Calculated properties

Compound	Space group	Case	Theory	Remark	Result
alpha-alumina	R-3c, No. 167	defect pair of C on the O site and Si on the Al site, charge -1, atom: C with 1 Si at 1.72 Å and 3 Al at 1.86 to 1.93 Å, part of the defect	PBEsol ΔSCF on r2SCAN geometries	such values missed their lab check; less sure, as charge may have moved towards the hole	ΔE_B(C 1s) relative to C_Al (q = +1) -12.12 eV
gas-phase reaction of IrH(CO)3 with H2 giving the oxidative-addition product IrH3(CO)3	-	-	PBE0-D3(BJ)//ωB97X-D3(BJ)	the same calculation in ωB97M-V missed its lab check on activation energies	enthalpy of activation at 298 K (singlet pathway, from separated reactants) -2.1 kJ mol⁻¹
LuB4	P4/mbm	r2SCAN structure	hybrid DFT (HSE06)	-	Fermi velocity averaged over the Fermi surface 8.21 ×10⁵ m/s
SrMg	Pm-3m	r2SCAN structure	r2SCAN + Boltzmann transport with a constant mean free path	not checked against measurements	[ρ(B) − ρ(0)]/ρ(0) (orbital, B ⊥ J, mean of three axes, Bλ = 100 T nm) 1.8 %; [ρ(B) − ρ(0)]/ρ(0) (orbital, B ⊥ J, mean of three axes, Bλ = 1000 T nm) 34 %; orbital contribution to the longitudinal magnetoresistance at Bλ = 100 T nm, averaged over x, y and z 0.42 %; orbital contribution to the longitudinal magnetoresistance at Bλ = 1000 T nm, averaged over x, y and z 6.8 %
clean Si(001)-(2×1) apart from the reaction site	-	reaction Br* + H* → HBr(g) (recombinative desorption) at facing atoms of two dimer rows (Si-Br and Si-H), 2.36 nm² cell	r2SCAN+rVV10	not checked against measurements; a state with two lone dangling bonds may have a lower, spin-polarized form	ΔE to the non-interacting products (reaction energy) 2.82 eV
amorphous In-Ga-Zn-O (In:Ga:Zn = 1:3:6)	-	O atom (bonded to 2 Ga and 1 Zn; 3.07 Å from the defect) at an O vacancy (charge +2; the missing O was bonded to 1 Ga and 3 Zn; nearest metals Zn at 2.2 Å, Ga at 2.5 Å, Zn at 2.6 Å, Zn at 2.7 Å and Zn at 3.4 Å)	LAK on r2SCAN geometries	such values missed their lab check; a learned potential made the glass	¹⁷O NMR quadrupolar coupling parameter C_Q 5.02 MHz
Ni-doped Σ9 (221)[1-10] symmetric tilt grain boundary in fcc Cu	-	substituting for Cu, 1.3 solute atoms per nm²	DFT (r2SCAN)	the solute's site lies off the boundary plane	smallest distance between an nickel atom and any copper atom 2.44 Å; Bader charge on the nickel solute -0.08 e; solute-induced expansion normal to the boundary (relative to the clean boundary) 0.00 Å
Al(C2H5)2* + TiBr4* → Al(C2H5)2Br* + TiBr3* step on the (110) surface of Al3Ti with Al termination	-	-	harmonic transition-state theory on rev-vdW-DF2	this method missed its lab check on barriers; the program warned about an electronic state; a reactant or product has no intact minimum	log10 k_fwd (s⁻¹ per site, unit coverages) at 200 °C 8.6; log10 k_fwd (s⁻¹ per site, unit coverages) at 300 °C 9.2; log10 k_fwd (s⁻¹ per site, unit coverages) at 400 °C 9.7